Computed values

| Compound | Symmetry | Theory | Modulus of rigidity [GPa] | Tensile modulus [GPa] | Lateral contraction ratio ν | Theoretical density [g/cm^3] | Incompressibility K [GPa] | Universal anisotropy |
|---|---|---|---|---|---|---|---|---|
| Cr2Si2O7 | C2/m, #12 | r2SCAN+U | 90.0 | 234 | 0.30 | 3.92 | 192 | 0.49 |
| BaPtAgSn2 | P4/nmm | r²SCAN | 28.7 | 76.0 | 0.33 | 8.88 | 72.6 | 0.36 |